DFT results

compound & symmetry & functional & ΔH$_{f}$ [eV/atom] & measured \\
\hline
RbFe(SO$_{4}$)$_{2}$ & #147 & r2SCAN+U & -1.8 & - \\
Cu2HgSiTe3S & Cm & r2SCAN+rVV10 & -0.2 & - \\
Li2MgBr4 & Cmmm & r2SCAN & -1.7 & - \\
Ca4YO(BO3)3 & Cm & r2SCAN & -3.2 & - \\
Pb$_{4}$TiO$_{6}$ & #9 & r2SCAN & -1.7 & - \\
Cu$_{2}$MnSnTe$_{4}$ & #121 & r2SCAN+rVV10 & -0.2 & - \\
pyrite-type OsS$_{2}$ & #205 & r2SCAN & -0.5 & formation enthalpy -35 kcal/mol, or -0.506 eV/atom (298 K) \\
InCr$_{5}$S$_{8}$ & #12 & r2SCAN & -1.0 & - \\